| Crystal | Case | Theory | Remark | Shortest Y–C distance around Y (×2) [Å] | Harmonic yttrium–carbon stretch constant for the 2 closest carbon atoms [eV/Å²] | d(Y–C) for the 3rd nearest C atom [Å] | Spring constant for stretching between yttrium and the 3rd closest carbon atom [eV/Å²] | Separation between yttrium and its 4th closest neighboring carbon atom [Å] | Y–C stretching force constant for the 4th nearest C atom [eV/Å²] |
|---|---|---|---|---|---|---|---|---|---|
| 4H-SiC | Y dopant on a Si site, 4H structure, k site of the Si sublattice, charge-neutral defect, 1 unpaired spin | r²SCAN | rough, as its electronic state depends on the k-points | 2.21 | 11.2 | 2.22 | 9.7 | 2.25 | 9.5 |